LDA gives HfO2:(Si,Ti) in the polar Pca2₁ phase, on 6.25% and 6.25% of cation sites respectively (zero external stress, one Hf28Si2Ti2O64 SQS supercell, one domain, index 1 for the long axis and 3 for the polar axis, pointing along P relative to fluorite) (remark: not checked against measurements; the polar phase is strongly distorted) a piezoelectric tensor component e33 of -2.26 C/m2, a piezoelectric tensor component e31 of -1.99 C/m2, a piezoelectric tensor component e32 of -1.07 C/m2, a piezoelectric tensor component e15 of -0.31 C/m2 and a piezoelectric tensor component e24 of 1.09 C/m2.
PBEsol predicts that polar orthorhombic (Pca21) ZrO2 with Nd on 6.25% of the cation sites and compensating vacancies on 1.56% of the O sites ((001) film at -2% biaxial strain, one quasi-random Zr30Nd2O63 cell, single domain, axis 1 the long one and 3 along the polarization as counted from fluorite) (remark: not checked against measurements) has a piezoelectric tensor component e33 of -1.13 C/m2, a piezoelectric tensor component e31 of -0.61 C/m2, a piezoelectric tensor component e32 of -1.96 C/m2, a piezoelectric tensor component e15 of -0.03 C/m2 and a piezoelectric tensor component e24 of 0.89 C/m2.
HSE06 predicts that ZrO2 (polar orthorhombic Pca2₁) doped with Eu on 6.25% of the cation sublattice and charge-balanced by vacancies on 1.56% of O sites (zero external stress, one Zr30Eu2O63 SQS supercell, one domain, index 1 for the long axis and 3 for the polar axis, pointing along P relative to fluorite) (remark: not checked against measurements) has a piezoelectric tensor component e33 of -0.83 C/m2, a piezoelectric tensor component e31 of -1.04 C/m2, a piezoelectric tensor component e32 of -1.45 C/m2, a piezoelectric tensor component e15 of -0.09 C/m2 and a piezoelectric tensor component e24 of 0.78 C/m2.
r2SCAN+rVV10 predicts that ZrO2 (polar orthorhombic Pca2₁) doped with Tb on 12.5% of the cation sublattice and charge-balanced by vacancies on 3.12% of O sites (zero external stress, one Zr28Tb4O62 SQS supercell, one domain, index 1 for the long axis and 3 for the polar axis, pointing along P relative to fluorite) (remark: not checked against measurements; a more distorted form of the stress-free polar phase is lower) has a piezoelectric tensor component e33 of -1.11 C/m2, a piezoelectric tensor component e31 of -0.20 C/m2, a piezoelectric tensor component e32 of -1.24 C/m2, a piezoelectric tensor component e15 of 0.04 C/m2 and a piezoelectric tensor component e24 of 0.82 C/m2.
PBEsol predicts that calcium-doped wurtzite ZnS (25% of cation sites) (zero external stress, random alloy modelled by one Zn36Ca12S48 SQS, no domain walls) (remark: not checked against measurements) has a piezoelectric tensor component e33 of 0.70 C/m2, a piezoelectric tensor component e31 of -0.41 C/m2, a piezoelectric tensor component e15 of -0.24 C/m2 and an effective piezoelectric stress coefficient e31,f of a clamped film of -0.72 C/m2.
HSE06 gives polar orthorhombic (Pca21) Hf0.5Zr0.5O2 with Ge on 3.12% of the cation sites and Ce on 3.12% of the cation sites (stress-free, one quasi-random Hf15Zr15GeCeO64 cell, single domain, axis 1 the long one and 3 along the polarization as counted from fluorite) (remark: not checked against measurements) a piezoelectric tensor component e33 of -1.46 C/m2, a piezoelectric tensor component e31 of -2.14 C/m2, a piezoelectric tensor component e32 of -1.61 C/m2, a piezoelectric tensor component e15 of -0.37 C/m2 and a piezoelectric tensor component e24 of 0.67 C/m2.
LDA predicts that ZrO2 (polar orthorhombic Pca2₁) doped with Gd on 12.5% of the cation sublattice and charge-balanced by vacancies on 3.12% of O sites (film orientation (001), biaxial strain +2%, alloy model: one Zr28Gd4O62 SQS, domain state: single, tensor axes: 1 = long axis, 3 = P direction from the fluorite reference) (remark: not checked against measurements; a more distorted form of the stress-free polar phase is lower) has a piezoelectric tensor component e33 of -1.86 C/m2, a piezoelectric tensor component e31 of -1.03 C/m2, a piezoelectric tensor component e32 of -1.21 C/m2, a piezoelectric tensor component e15 of -0.13 C/m2 and a piezoelectric tensor component e24 of 0.69 C/m2.
r2SCAN+rVV10 predicts that Hf0.5Zr0.5O2:(Y,P) in the polar Pca2₁ phase, on 6.25% and 6.25% of cation sites respectively (zero external stress, one Hf14Zr14Y2P2O64 SQS supercell, one domain, index 1 for the long axis and 3 for the polar axis, pointing along P relative to fluorite) (remark: not checked against measurements; functionals disagree widely) has a piezoelectric tensor component e33 of -0.79 C/m2.
LDA gives polar orthorhombic (Pca21) HfO2 with Ce on 12.5% of the cation sites ((001) film at -2% biaxial strain, one quasi-random Hf28Ce4O64 cell, single domain, axis 1 the long one and 3 along the polarization as counted from fluorite) (remark: not checked against measurements) a piezoelectric tensor component e33 of -0.98 C/m2, a piezoelectric tensor component e31 of -0.52 C/m2, a piezoelectric tensor component e32 of -1.27 C/m2, a piezoelectric tensor component e15 of 0.12 C/m2 and a piezoelectric tensor component e24 of 0.84 C/m2.
LDA predicts that Si-substituted Pca2₁ Hf0.75Zr0.25O2, 6.25% of cation sites (zero external stress, one Hf23Zr7Si2O64 SQS supercell, one domain, index 1 for the long axis and 3 for the polar axis, pointing along P relative to fluorite) (remark: not checked against measurements) has a piezoelectric tensor component e33 of -1.91 C/m2, a piezoelectric tensor component e31 of -1.96 C/m2, a piezoelectric tensor component e32 of -1.63 C/m2, a piezoelectric tensor component e15 of -0.44 C/m2 and a piezoelectric tensor component e24 of 1.07 C/m2.
HSE06 predicts that Gd/F co-substituted polar orthorhombic Hf0.5Zr0.5O2, Gd at 12.5% of the cation sublattice and F at 6.25% of the anion sublattice (zero external stress, one Hf14Zr14Gd4O60F4 SQS supercell, one domain, index 1 for the long axis and 3 for the polar axis, pointing along P relative to fluorite) (remark: not checked against measurements) has a piezoelectric tensor component e33 of -1.22 C/m2, a piezoelectric tensor component e31 of -1.63 C/m2, a piezoelectric tensor component e32 of -1.36 C/m2, a piezoelectric tensor component e15 of -0.25 C/m2 and a piezoelectric tensor component e24 of 0.55 C/m2.
LDA gives Pca2₁ Hf0.5Zr0.5O2 with an uncompensated oxygen-vacancy concentration of 3.12% of the O sublattice (film orientation (001), biaxial strain -2%, alloy model: one Hf16Zr16O62 SQS, domain state: single, tensor axes: 1 = long axis, 3 = P direction from the fluorite reference) (remark: not checked against measurements) a piezoelectric tensor component e33 of -1.45 C/m2, a piezoelectric tensor component e31 of -0.69 C/m2, a piezoelectric tensor component e32 of -1.58 C/m2, a piezoelectric tensor component e15 of -0.01 C/m2 and a piezoelectric tensor component e24 of 0.89 C/m2.
HSE06 gives polar orthorhombic (Pca21) HfO2 with Sc on 6.25% of the cation sites and P on 6.25% of the cation sites (stress-free, one quasi-random Hf28Sc2P2O64 cell, single domain, axis 1 the long one and 3 along the polarization as counted from fluorite) (remark: not checked against measurements) a piezoelectric tensor component e33 of -1.58 C/m2, a piezoelectric tensor component e31 of -2.22 C/m2, a piezoelectric tensor component e32 of -1.70 C/m2, a piezoelectric tensor component e15 of -0.70 C/m2 and a piezoelectric tensor component e24 of 0.54 C/m2.
HSE06 predicts that Hf0.5Zr0.5O2 (orthorhombic, Pca21, polar) with 1.56% of the anions replaced by S (zero external stress, one Hf16Zr16O63S SQS supercell, one domain, index 1 for the long axis and 3 for the polar axis, pointing along P relative to fluorite) (remark: not checked against measurements) has a piezoelectric tensor component e33 of -1.46 C/m2, a piezoelectric tensor component e31 of -1.93 C/m2, a piezoelectric tensor component e32 of -1.64 C/m2, a piezoelectric tensor component e15 of -0.32 C/m2 and a piezoelectric tensor component e24 of 0.62 C/m2.
PBEsol gives wurtzite-structure ZnO containing 16.7 at.% sodium and 16.7 at.% yttrium relative to total cations (zero external stress, random alloy modelled by one Zn32Na8Y8O48 SQS, no domain walls) (remark: not checked against measurements; functionals disagree widely) a piezoelectric tensor component e33 of 2.08 C/m2.
r2SCAN predicts that HfO2:(La,Mo) in the polar Pca2₁ phase, on 12.5% and 6.25% of cation sites respectively (zero external stress, one Hf26La4Mo2O64 SQS supercell, one domain, index 1 for the long axis and 3 for the polar axis, pointing along P relative to fluorite) (remark: not checked against measurements) has a piezoelectric tensor component e33 of -1.76 C/m2, a piezoelectric tensor component e31 of -2.84 C/m2, a piezoelectric tensor component e32 of -1.45 C/m2, a piezoelectric tensor component e15 of -0.36 C/m2 and a piezoelectric tensor component e24 of 0.53 C/m2.